First-principles data

formula  symmetry  case  theory  remark  result  observed
KRbMg3GeP4  P2  +1.2% uniaxial deformation along [001]  HSE06  without LO-TO splitting  highest zone-center phonon frequency 380 cm⁻¹  -
VAu  P4/nmm  under 16 GPa  PBEsol  -  volume 14.0 Å³ per atom  -
MgZnO2  R3m  (10-10) biaxial strain, ε = +2.4%  GW (G0W0 from r2SCAN)  -  calculated band gap 3.50 eV  Mg0.5Zn0.5O (alloy): band gap 4.5 eV (film)
Ti2Ir3Al  P4/mmm  -  PET-OMat-S (machine-learned potential)  -  elastic constant C44 78.61 GPa; Poisson's ratio (Hill average) 0.326; longitudinal speed of sound in a polycrystal 5.039 km/s; transverse speed of sound in a polycrystal 2.563 km/s; elastic Debye temperature 349.6 K  -
GeSi10C  P3m1  (0001) biaxial strain, ε = -3%  AM05  -  energy relative to the unstrained cell 22.43 meV/atom; mean in-plane stress, positive in tension -6.599 GPa  -
Sn2Zn2Se3Te  Cm  -  HSEsol  -  calculated smallest direct gap 1.263 eV; hole mass (harmonic mean over directions) 0.618 m_e  -
ScBiO3  Cc  -3% biaxial strain in the (001) plane  HSE06  -  calculated band gap 3.91 eV  -
rhombohedral InSe  -  -  rev-vdW-DF2  -  volume 29.9 Å³ per atom  -
Rb2NaAuO  P4/mmm  -  LDA  -  volume 26.0 Å³ per atom  -
Heusler MnRh2Ge  Fm-3m  -  SevenNet-0 (machine-learned potential)  -  lowest optical phonon at the zone centre (negative if imaginary) 74.27 cm⁻¹  -
KRbNaBiF6  F-43m  -  r²SCAN  -  mean electron effective mass 1.26 electron masses  -
rock-salt CdS  Fm-3m  +1.5% uniaxial strain along [001]  vdW-DF-C09  -  energy relative to the unstrained cell 1.879 meV/atom; uniaxial stress, positive in tension 1.922 GPa  -
In3Al2As5  I-4m2  -  PET-OMAD-S (machine-learned potential)  without LO-TO splitting  highest zone-center phonon frequency 351 cm⁻¹  -
ScRhAu2  P4/mmm  -1.5% uniaxial deformation along [110]  r²SCAN  -  calculated band gap 0.00 eV  -
ZnCd4SSeTe3  Cm  -  r²SCAN  -  calculated smallest direct gap 0.889 eV  -
SrMg2Se3  Immm  -  HSE06  -  mean electron effective mass 0.17 electron masses  -
Hf3Ru2Ni  P4/mmm  -  r²SCAN  -  density of states within about 0.2 eV of the Fermi level 0.645 states/eV per atom; Drude plasma energy (mean over directions) 4.608 eV; Drude plasma energy (in the basal plane) 4.343 eV; Drude plasma energy (along c) 5.098 eV; resistivity times mean free path, ρλ (mean over directions) 10.97 10⁻¹⁶ Ω m²; resistivity times mean free path, ρλ (in the basal plane) 13.02 10⁻¹⁶ Ω m²  -
Ti2NP  P63/mmc  -  MS2  -  volume 12.1 Å³ per atom  -
TlPS2TeSe  P1  -  PBEsol+D3(BJ)  doubtful  mean electron effective mass 0.32 electron masses  -
Sr4CaS5  I4/mmm  -  PET-MAD-S 1.6 (machine-learned potential)  -  volume 26.8 Å³ per atom  -
ScZr3Ge2  P-4m2  -  vdW-DF-C09  -  density of states within about 0.2 eV of the Fermi level 0.815 states/eV per atom  -
HfMoN  P4/nmm  -  HSE06  -  density of states within about 0.2 eV of the Fermi level 0.273 states/eV per atom  -
VRu3O8  Immm  -  PET-OMat-S (machine-learned potential)  -  volume 10.7 Å³ per atom  -
Sn3SiGe4  P-43m  -  PBEsol  -  density of states within about 0.4 eV of the Fermi level 0.071 states/eV per atom; highest zone-centre vibration of the computed cell 342.9 cm⁻¹; energy of mixing from SiGe and SnGe in the F-43m structure 28.69 meV/atom  -